DFT results

CSi3 (P3m1, No. 156) by GFN1-xTB (tight binding) -> V/N 16.3 A^3/atom
BaPbTi2O6 (Pmm2, No. 25), +3% biaxial strain in the (100) plane by PBE -> V/N 14.5 A^3/atom
Pt2O (P-3m1, No. 164) by r2SCAN -> V/N 13.4 A^3/atom
Pt2In3Ga (P-4m2, No. 115), at 1.5 GPa by PBE -> V/N 21.1 A^3/atom